DFT results

crystal; system; functional; remark; O K-edge onset energy (σ = 0.25 Mb) [eV]; center of gravity of the O K-edge absorption from 528 to 548 eV [eV]; O K-edge XANES peak energy (peak 1 of 4) [eV]; O K-edge NEXAFS peak energy (2nd peak out of 4) [eV]; O K-edge XAS peak energy E_peak (3rd of 4) [eV]; oxygen K-edge absorption peak energy (4th of 4 peaks) [eV]
amorphous In-Ga-Zn oxide (In:Ga:Zn = 2:3:1); O atom (neighbours Ga at 1.84 Å (which has 4 O), In at 2.20 Å (6 O), In at 2.21 Å (5 O)), defect-free, quenched sample 6, 1 eV broadening, energy scale calibrated to ZnO's measured peak; r2SCAN with a full core hole; "such values missed their lab check; a learned potential made the glass"; 531.70; 538.15; 533.3; 536.7; 539.8; 542.8